Simulation summary

LAK gives a v_O^0 center (site 2 of 4) in AgInPt3O8 (R3m, rhombohedral) (26-atom supercell, referenced to the pure elements) (remark: doubtful: it includes the strain energy of another functional's geometry) a defect formation enthalpy ΔH_f of 2.6 eV.
PBE predicts that a v_La^0 center (site 1 of 3) in LaY (R3m, rhombohedral) (24-atom simulation cell, Y-rich chemical potentials) has a defect formation enthalpy ΔH_f of 1.7 eV.
LDA predicts that a neutral Cu interstitial in SnPbGe2Se4 (Pm) (32-atom cell, from the pure elements) has a defect formation enthalpy ΔH_f of 0.9 eV.
PBEsol gives a Sb_P^0 center in ordered InP0.75Sb0.25 (P-43m, cubic) (32-atom supercell, referenced to the pure elements) a defect formation enthalpy ΔH_f of 0.3 eV.
PET-OMAD-S (machine-learned potential) predicts that a v_Te^0 center (site 2 of 4) in hexagonal GeSb4Te7 (P-3m1, trigonal) (36-atom supercell, referenced to the pure elements) (remark: doubtful: it includes the strain energy of another functional's geometry) has a defect formation enthalpy ΔH_f of 1.4 eV.
MACE-MPA-0 (machine-learned potential) predicts that a C_i^0 center in PdNiP (P31m, trigonal) (27-atom supercell, referenced to the pure elements) has a defect formation enthalpy ΔH_f of 3.5 eV.
BLYP gives a v_Ir^0 center in rutile IrO2 (24-atom simulation cell, Ir-rich chemical potentials) (remark: doubtful: it includes the strain energy of another functional's geometry) a defect formation enthalpy ΔH_f of 3.0 eV.
SCAN gives a v_Hf^0 center in B1 HfC (32-atom simulation cell, Hf-rich chemical potentials) (remark: doubtful: it includes the strain energy of another functional's geometry) a defect formation enthalpy ΔH_f of 9.4 eV.